Computed values

- Si2H6(a) → SiH3SiH2(a) + H(a) on the Mo(110) surface with a preadsorbed fluorine density of 7.1 atoms/nm², in-plane cell area 1.12 nm²: r2SCAN+rVV10//rev-vdW-DF2 (remark: the same calculation in rev-vdW-DF2 missed its lab check on clean surfaces' barriers; the barrier may be far too high, as the path may not begin at the reactant's lowest pose; the layer rearranges into a higher form than its reference, and a lower one may exist) energy of the transition state relative to the gas-phase reactant -2.79 eV